Computed values

| formula | symmetry | theory | remark | computed reach of empty surface states into the gap [eV] | computed reach of filled surface states into the gap [eV] | computed part of the gap that surface states fill [eV] |
|---|---|---|---|---|---|---|
| SrMg2As2 | No. 62 | a search for surface states (r²SCAN) | may differ on a face or cut of like energy | 0.10 | 0.09 | 0.19 |